Simulation summary

Compound  Space group  Case  Method  Remark  Result
HCl on unpassivated Ge(111) (2×2) with adatoms and rest atoms  -  undissociated, 0.60 molecules/nm²  r²SCAN+rVV10  this method missed its lab check  ΔE_ads (negative means binding) -0.31 eV
aqueous conversion of [TiCl(H2O)5]³⁺ (octahedral, singlet) to [TiCl(H2O)7]³⁺ (square antiprismatic, singlet)  -  liquid water as the balancing species  LC-ωPBE-D3(BJ)/SMD//B3LYP-D4 with no outer waters  not checked against measurements  change in standard Gibbs free energy at 25 °C 41.7 kJ/mol
Mn-doped m-Hf₀.₅Zr₀.₅O₂ (P21/c), 9.38 cat% Mn, with 4.69% compensating O vacancies  -  fully relaxed, single Zr₁₅Hf₁₄Mn₃O₆₁ SQS  r2SCAN meta-GGA  -  ⟨ε^S⟩, static relative permittivity 18.3; smallest eigenvalue of the static εr tensor at zero strain change 16.0; middle principal static relative permittivity at fixed strain 19.1; maximum principal value of the clamped static dielectric tensor (constant strain) 19.7
amorphous InGaZnO₄ quenched at 270 K/ps  -  O atom (bonded to 2 In and 1 Zn; 2.56 Å from the defect) at interstitial H (charge -1; as a hydroxyl; nearest metals In at 2.5 Å, In at 2.5 Å, In at 2.8 Å, Zn at 2.8 Å and In at 3.0 Å)  r2SCAN meta-GGA  such values missed their lab check; a learned potential made the glass; metals trap two of the electrons, and in HSE06 such forms are almost never as stable as charge +1  oxygen-17 quadrupolar coupling C_Q -4.65 MHz; quadrupolar asymmetry 0.69
LaRh₃Si₂  P6/mmm, hexagonal  -  r2SCAN meta-GGA  -  lattice constant a 5.623 Å; c-axis lattice parameter 3.637 Å
O in place of one Ni atom 5.2 Å below the ferromagnetic Ni(100) surface  -  O relaxes off the site  rev-vdW-DF2  -  height of the oxygen atom over the uppermost atoms of the pristine surface -4.71 Å; distance of O from the ideal lattice position 0.85 Å; d_min(O–Ni) 1.87 Å; net charge on oxygen (Bader partitioning) -0.85 e; change in the slab's magnetic moment -0.2 μB; maximum atomic displacement d_max in the host 0.05 Å
surface reaction SiI₃N(C(CH₃)(NCH₃))(CH₃)(ads) → Me-amd(ads) + SiI₃(ads) on NiSi(111) (Ni/Si termination)  -  Me-amd: N,N'-dimethylacetamidinate  harmonic transition-state theory on RPBE//rev-vdW-DF2  a lower, chelated state may have been missed; a lower path, on which other bonds change too, may exist; only an estimate, as no saddle converged; the reactant is unbound in this method, so this means little  log₁₀ of the forward rate constant kf (s⁻¹) at 200 °C 3.1; log₁₀ of the forward rate constant kf (s⁻¹) at 300 °C 4.8; log₁₀ of the forward rate constant kf (s⁻¹) at 400 °C 5.9
gas-phase ion-pair formation e⁻ + Si(OH)2(OEt)2 → Si(OH)2(OEt)⁺ + OEt⁻ + e⁻  -  -  ωB97M-V//ωB97X-D3(BJ)  not checked against measurements  thermodynamic energy threshold E_thr at 0 K 10.01 eV
alpha-GaN  -  interstitial Au atom (Auᵢ), ground-state configuration along the migration path  HSE06 hybrid DFT  not checked against measurements  lowest of the three principal elastic dipole components, charge +1, Fermi level pinned to the VBM (positive = lattice dilation) 23.2 eV; P2 (principal elastic dipole components ordered P1 ≤ P2 ≤ P3, positive = expansive), q = +1, EF = E_VBM 26.7 eV; maximum principal elastic dipole, charge +1, EF − E_VBM = 0 (positive for expansion) 36.5 eV
*CH₂CH → *CH₂C + *H over Ru(10-11)  -  -  r²SCAN+rVV10//rev-vdW-DF2  the same calculation in rev-vdW-DF2 missed its lab check  barrier height from the adsorbed reactant to the transition state 0.16 eV
O-covered Ir(111) (0.25 ML, fcc sites, 2×2)  -  C atom (bonded to 3 C and Pt) of intact adsorbed Pt(MeCp)Me3, surface coverage 0.98 nm⁻²  r²SCAN ΔSCF on r²SCAN+rVV10 geometries  not checked against measurements  core-level C 1s binding-energy shift (relative to C bonded to 3 C and Pt in gaseous Pt(MeCp)Me3, after adding the adsorbate-free surface's work function) -0.09 eV; initial-state part of the C 1s shift (relative to C bonded to 3 C and Pt in gaseous Pt(MeCp)Me3, after adding the adsorbate-free surface's work function) 1.70 eV; final-state (screening) part of the C 1s shift (relative to C bonded to 3 C and Pt in gaseous Pt(MeCp)Me3, after adding the adsorbate-free surface's work function) -1.79 eV
amorphous In-Ga-Zn oxide (In:Ga:Zn = 10:1:1)  -  O atom (bonded to 4 In; 2.66 Å from the defect) (the higher in coupling of 2 such) at an O vacancy holding one H (charge -1; as H on metal; the missing O was bonded to 4 In; nearest metals In at 1.7 Å, In at 1.9 Å, In at 2.2 Å, In at 3.1 Å and In at 3.7 Å)  LAK on r²SCAN geometries  such values missed their lab check; a learned potential made the glass; it may ionize in a larger cell; metals trap two of the electrons, and in HSE06 such forms are almost never as stable as charge +1  oxygen-17 quadrupolar coupling C_Q 2.48 MHz